Simulation summary

r2SCAN + T-matrix and Boltzmann transport predicts that Sn at the C position in 4H-SiC (polytype 4H, site C_h, q = +2, N$_{def}$ = 1E20 cm^-3, carrier scattering excluded) (remark: this method missed its lab check on dopants that give free carriers; the defect's scattering is probably a little low; rough, as its electronic state depends on the k-points) has an average phonon-defect scattering rate at 2 THz of 6.0 ns⁻¹, an average phonon-defect scattering rate at 3 THz of 410 ns⁻¹, an average phonon-defect scattering rate at 4 THz of 390 ns⁻¹, an average phonon-defect scattering rate at 6 THz of 220 ns⁻¹, an average phonon-defect scattering rate at 8 THz of 200 ns⁻¹ and an average phonon-defect scattering rate at 12 THz of 140 ns⁻¹.

HSE06 (partly with r2SCAN force constants) + T-matrix and Boltzmann transport predicts that S at the N position in c-BN ([defect] = 1×10²⁰ cm⁻³, q = +1, ignoring scattering from mobile carriers) (remark: the same calculation in r2SCAN missed its lab check on dopants that give free carriers; the defect's scattering is probably a little low) has an average phonon-defect scattering rate at 3 THz of 0.058 ns⁻¹, an average phonon-defect scattering rate at 4 THz of 0.19 ns⁻¹, an average phonon-defect scattering rate at 6 THz of 1.2 ns⁻¹, an average phonon-defect scattering rate at 8 THz of 5.2 ns⁻¹, an average phonon-defect scattering rate at 12 THz of 97 ns⁻¹ and an average phonon-defect scattering rate at 16 THz of 110 ns⁻¹.